Computed values

When the iron ruthenium oxide FeRuO4 (space group Imm2) is calculated with GGA-PBEsol, the density is 6.470 g/cm³, the mean distance to the nearest neighbour is 1.875 Å, the lattice constant a is 6.191 Å, the lattice constant b is 6.192 Å, the lattice constant c is 5.916 Å and the mean distance from the Ru site to its 6 nearest neighbours is 1.932 Å.
We ran GGA-PBEsol on the Ti-Fe-Ir compound TiFe4Ir (space group F-43m) (-1.2% [001] uniaxial strain) and found that its density is 10.85 g/cm³, its mean distance to the nearest neighbour is 2.441 Å, its shortest distance from Ir to its first shell of neighbours is 2.705 Å, its longest distance from Ir to its first shell of neighbours is 2.845 Å and its mean transverse strain is 0.403 %.
We ran r²SCAN on the Mn-Ir-Co-Sn compound MnIrCoSn (space group F-43m) and found that its density is 12.01 g/cm³, its mean distance to the nearest neighbour is 2.672 Å, its lattice constant a is 6.171 Å and its mean distance from the Ir site to its 8 nearest neighbours is 2.672 Å.
We ran GGA-PBEsol on CrMnCo4Al2 (space group R-3m) and found that its density is 7.370 g/cm³, its mean distance to the nearest neighbour is 2.426 Å, its lattice constant a is 3.983 Å, its lattice constant c is 19.52 Å and its mean distance from the Mn site to its 8 nearest neighbours is 2.451 Å.
We ran r²SCAN on the Ta-V compound Ta7V (space group Pmmm) and found that its density is 15.58 g/cm³, its mean distance to the nearest neighbour is 2.791 Å, its lattice constant a is 3.268 Å, its lattice constant b is 4.646 Å, its lattice constant c is 9.247 Å and its mean distance from the V site to its 8 nearest neighbours is 2.787 Å.
When CuCd2ScTe4 (space group Ama2) is calculated with HSE, the density is 5.298 g/cm³, the mean distance to the nearest neighbour is 2.685 Å, the lattice constant a is 9.125 Å, the lattice constant b is 9.030 Å and the lattice constant c is 12.84 Å.
We ran r²SCAN on SbGa4PAs4 (space group R3m) and found that its density is 5.007 g/cm³, its mean distance to the nearest neighbour is 2.459 Å, its lattice constant a is 3.956 Å, its lattice constant c is 53.69 Å and its mean distance from the Sb site to its 4 nearest neighbours is 2.862 Å.
When the bismuth indium sulfide BiInS3 (space group Cmc21) is calculated with r²SCAN+D3(BJ), the density is 5.228 g/cm³, the mean distance to the nearest neighbour is 2.524 Å, the lattice constant a is 4.059 Å, the lattice constant b is 20.06 Å, the lattice constant c is 6.554 Å and the mean distance from the Bi site to its 6 nearest neighbours is 2.818 Å.
When PbCd3Se2S2 (space group P1) (P1 order with 50% unlike pairs) is calculated with GGA-PBEsol, the density is 6.027 g/cm³, the mean distance to the nearest neighbour is 2.576 Å, the lattice constant a is 7.768 Å, the lattice constant b is 8.104 Å and the lattice constant c is 8.105 Å.
When the Ti-Mn-Au compound Ti2Mn3Au (space group P63/mmc) is calculated with GGA-PBEsol, the density is 9.493 g/cm³, the mean distance to the nearest neighbour is 2.436 Å, the lattice constant a is 4.692 Å, the lattice constant c is 8.395 Å and the mean distance from the Ti site to its 16 nearest neighbours is 2.870 Å.
We ran r²SCAN on rock-salt InAs (space group Fm-3m) and found that its density is 6.869 g/cm³, its mean distance to the nearest neighbour is 2.841 Å, its lattice constant a is 5.682 Å and its mean distance from the As site to its 6 nearest neighbours is 2.841 Å. In the lab, InAs (zincblende, F-43m) shows a density of 5.667 g/cm³.
We ran r²SCAN on the scandium iron carbide Sc2FeC2 (space group C2/m) and found that its density is 4.230 g/cm³, its mean distance to the nearest neighbour is 2.023 Å, its lattice constant a is 10.28 Å, its lattice constant b is 4.683 Å, its lattice constant c is 6.310 Å and its β of the conventional cell is 118.7 °.
When EuRu2SiP (space group I4mm) is calculated with GGA-PBEsol, the density is 8.417 g/cm³, the mean distance to the nearest neighbour is 2.497 Å, the lattice constant a is 4.089 Å, the lattice constant c is 9.752 Å and the mean distance from the Eu site to its 22 nearest neighbours is 3.378 Å.
We ran r²SCAN on the yttrium nickel indium silicide Y2Ni4InSi3 (space group P-4m2) and found that its density is 6.450 g/cm³, its mean distance to the nearest neighbour is 2.471 Å, its lattice constant a is 4.011 Å, its lattice constant c is 9.787 Å and its mean distance from the Y site to its 17 nearest neighbours is 3.131 Å.
When PtSbSe (space group Pmn21) is calculated with GGA-PBEsol, the density is 9.920 g/cm³, the mean distance to the nearest neighbour is 2.594 Å, the lattice constant a is 4.061 Å, the lattice constant b is 5.174 Å, the lattice constant c is 6.306 Å and the shortest distance from Pt to another atom is 2.579 Å.
We ran r²SCAN on RbSbF4 (space group C2) and found that its density is 4.065 g/cm³, its mean distance to the nearest neighbour is 2.140 Å, its lattice constant b is 4.712 Å, its lattice constant c is 6.568 Å, its β of the conventional cell is 106.6 ° and its mean distance from the Rb site to its 8 nearest neighbours is 2.941 Å.
When NpS (space group Fm-3m) (+1.6% biaxial strain in the (001) plane) is calculated with GGA-PBEsol, the density is 11.03 g/cm³, the mean distance to the nearest neighbour is 2.696 Å, the shortest distance from S to its first shell of neighbours is 2.696 Å, the longest distance from S to its first shell of neighbours is 2.741 Å and the strain normal to the (001) plane is -0.050 %.
We ran r²SCAN on the barium copper antimonide BaCu4Sb2 (space group R-3m) and found that its density is 7.319 g/cm³, its mean distance to the nearest neighbour is 2.731 Å, its lattice constant a is 4.377 Å, its lattice constant c is 26.05 Å and its mean distance from the Cu site to its first shell of neighbours is 2.697 Å.
We ran GGA-PBEsol on χ-WCo3 (magnetic moments reversed on every other (0001) plane) and found that its density is 13.47 g/cm³ and its mean distance to the nearest neighbour is 2.459 Å.
When CaTiN2O8 (space group C2/m) is calculated with HSE, the density is 3.128 g/cm³, the mean distance to the nearest neighbour is 1.483 Å, the lattice constant a is 7.575 Å, the lattice constant b is 4.839 Å, the lattice constant c is 7.082 Å and the β of the conventional cell is 93.78 °.
We ran GGA-PBEsol on TiNiFe2Ir2Al2 (space group P-4m2) (remark: not the ground state) and found that its density is 10.82 g/cm³, its mean distance to the nearest neighbour is 2.519 Å, its lattice constant a is 4.178 Å, its lattice constant c is 5.772 Å and its mean distance from the Ni site to its 8 nearest neighbours is 2.514 Å.
When Nb4VC3 (space group P63/mmc) is calculated with r²SCAN, the density is 7.335 g/cm³, the mean distance to the nearest neighbour is 2.287 Å, the lattice constant a is 3.137 Å, the lattice constant c is 24.37 Å and the mean distance from the V site to its 12 nearest neighbours is 3.013 Å.
We ran r²SCAN on the Pb-Sn compound Pb5Sn3 (space group P4/mmm) and found that its density is 9.694 g/cm³, its mean distance to the nearest neighbour is 3.433 Å, its lattice constant a is 3.495 Å, its lattice constant c is 19.52 Å and its mean distance from the Pb site to its 12 nearest neighbours is 3.496 Å.
When the Fe-Co-Pt compound Fe5Co4Pt (space group P4/mmm) is calculated with GGA-PBEsol, the density is 10.29 g/cm³, the mean distance to the nearest neighbour is 2.440 Å, the lattice constant a is 2.753 Å, the lattice constant c is 15.12 Å and the mean distance from the Pt site to its 8 nearest neighbours is 2.655 Å.